{"compound": "tetragonal AgHf2Zr", "space_group": "P4/mmm, no. 123", "system": "in the Hf2NbAg lattice", "method": "HISS", "remark": "doubtful: it relaxed to a cell whose proportions differ from the given one's by over 8%", "D(E) averaged from about 0.2 eV below to about 0.2 eV above E_F [states/eV per atom]": 0.675, "mean Fermi speed [10⁵ m/s]": 3.596}
{"compound": "cubic HfIrMgZn", "space_group": "F-43m, no. 216", "system": "in the MgTiIrZn lattice", "method": "PBEsol", "D(E) averaged from about 0.2 eV below to about 0.2 eV above E_F [states/eV per atom]": 0.527, "mean Fermi speed [10⁵ m/s]": 4.875, "orientationally averaged unscreened plasma frequency [eV]": 4.860, "orientation-averaged ρλ product [10⁻¹⁶ Ω m²]": 10.69}
{"compound": "ε-Au3In", "method": "r²SCAN", "D(E) averaged from about 0.2 eV below to about 0.2 eV above E_F [states/eV per atom]": 0.291}
{"compound": "monoclinic AgAl4Mg", "space_group": "C2/m, no. 12", "system": "under biaxial strain of +0.8% in the (001) plane", "method": "SCAN", "D(E) averaged from about 0.2 eV below to about 0.2 eV above E_F [states/eV per atom]": 0.357}
{"compound": "rhombohedral CaPt3SrZn", "space_group": "R3m, no. 160", "system": "at 10 GPa", "method": "rMS-RPBEl", "D(E) averaged from about 0.2 eV below to about 0.2 eV above E_F [states/eV per atom]": 0.261}
{"compound": "monoclinic BaPd2Sn2", "space_group": "C2/m, no. 12", "system": "+1.6% uniaxial deformation along [100]", "method": "r²SCAN", "D(E) averaged from about 0.2 eV below to about 0.2 eV above E_F [states/eV per atom]": 0.516, "E_strained − E_unstrained [meV/atom]": 0.821, "σ (uniaxial, tension positive) [GPa]": 0.721}
{"compound": "MgLa3Y2", "space_group": "P4/mmm", "system": "+1.5% uniaxial strain along [110]", "method": "r²SCAN", "remark": "doubtful: it relaxed to a cell whose proportions differ from the given one's by over 8%", "D(E) averaged from about 0.2 eV below to about 0.2 eV above E_F [states/eV per atom]": 1.399, "E_strained − E_unstrained [meV/atom]": 0.387, "σ (uniaxial, tension positive) [GPa]": 0.368}
{"compound": "tetragonal HfPdZn2", "space_group": "P4/mmm, no. 123", "method": "HISS", "D(E) averaged from about 0.2 eV below to about 0.2 eV above E_F [states/eV per atom]": 0.499, "mean Fermi speed [10⁵ m/s]": 6.038}